Simulation summary

Au2MgPd6 (C2/m, #12); r²SCAN; DOS at the Fermi level (SOC included) 0.85 per eV per atom
AuPaRu2 (P4/mmm, #123); r²SCAN; DOS at the Fermi level (SOC included) 0.74 per eV per atom